GGA-PBE gives Ge-site Sb (Sb_Ge) (site 3 of 5) in Sn3Si3CGe5 (P3m1, no. 156) (1 out of 15) (remark: doubtful: it includes the strain energy of another functional's geometry) an energy of substitution of 0.83 eV.

WC predicts that La3Y3Nb2O14 (C2, no. 5) (remark: doubtful: it includes the strain energy of another functional's geometry) has an energy relative to the composition-weighted average of La3NbO7 and Y3NbO7 in their Cmcm forms of 4.918 meV/atom.

GGA-PBE gives TiMoSi (Ima2, no. 46) a N(E) within ~0.4 eV of E_F of 0.778 states/eV per atom, a G_Hill of 105.3 GPa, a Hill-averaged Young's modulus of 266.1 GPa and a Poisson's ratio (Voigt–Reuss–Hill average) of 0.264.

GGA-PBEsol predicts that LiNiGa2 (Fm-3m) has a N(E) within ~0.4 eV of E_F of 0.253 states/eV per atom.

MACE-MPA-0 (machine-learned potential) gives a (0001) slab of LiFe6Ge4 (R-3m, no. 166) (slab thickness = 19.1 Å) a surface energy per unit area of 1.42 J/m2.

GGA-PBEsol gives Cr5Te5S3 (Cm, no. 8) an avg. distance from Te to its 3 NNs of 2.700 Å and an avg. distance from S to its 3 NNs of 2.341 Å.

DFT-LDA gives a thin film exposing the (110) face of TlI (thickness ≈ 15 Å, Rb substituted for the outermost Tl) an electron affinity of 2.95 eV.

GGA-PBEsol predicts that Sn2GeSeTe2 (P3m1, no. 156) (remark: doubtful) has a harmonic mean of the directional hole effective masses of 0.263 mₑ.